Computed values

Formula; Case; Method; Remark; Result
amorphous In-Ga-Zn oxide (In:Ga:Zn = 4:2:3); "O atom (bonded to 1 In, 1 Ga and 1 Zn; to 2 In and 1 Ga without the defect; 2.48 Å from the defect) at interstitial H (charge -1; as H on metal; nearest metals In at 1.8 Å, In at 2.0 Å, Ga at 2.8 Å, Zn at 3.3 Å and Zn at 3.4 Å)"; HSE06 on r2SCAN geometries; "such values missed their lab check; a learned potential made the glass; usually not the lowest form at this charge; includes a lasting rearrangement of the glass"; C_Q(¹⁷O) 4.78 MHz
clean GaP(001)-(2×4) with surface heterodimers; "reaction SiH4(g) → SiH3* + H* (dissociative adsorption; SiH3 goes to the P atom and H to the Ga atom) at the two atoms of one dimer (bare Ga and bare P), 2.36 nm² cell"; ωB97M-V//r2SCAN+rVV10; not checked against measurements; "ΔE_ads before reaction (negative if bound) -0.25 eV; reaction energy relative to the separated reactants -0.90 eV"